Calculated properties

Compound	Symmetry	System	Functional	Remark	Result
Ca5InGa2	I4/mcm	-	r2SCAN	-	average DOS within approximately ±0.4 eV of the Fermi level 0.705 states/eV per atom
(10-10)-oriented Ca3CuIn3Si2 surface	P-62m	6.2 Å film	HSE06	-	calculated energy gap 0.0 eV
Ba3Ti2MnO9	P-3m1	-	PBEsol	-	magnetic moment 0.2 μB/atom
Y2Mo2O7	Fd-3m	-	PBEsol	-	average DOS within approximately ±0.4 eV of the Fermi level 0.310 states/eV per atom; spin polarization ratio near the Fermi energy 82.56 %; largest single-site spin moment (m_max) 1.071 Bohr magnetons
Ti2Al	P6_3/mmc	V_Ti⁰ (14-fold site), 36-atom cell	HSE06	-	average DOS within approximately ±0.4 eV of the Fermi level 0.649 states/eV per atom
CoPtNiCuAl4	I4mm	-	PBEsol	-	magnetic moment 0.1 μB/atom
Rh2Ge	Pnma	(100) surface, 5.4 Å film	HISS	-	average DOS within approximately ±0.2 eV of the Fermi level 0.431 states/eV per atom
Ca5PdGa2	Fmmm	-	HSE06	doubtful: it relaxed to a cell whose proportions differ from the given one's by over 8%	average DOS within approximately ±0.4 eV of the Fermi level 0.582 states/eV per atom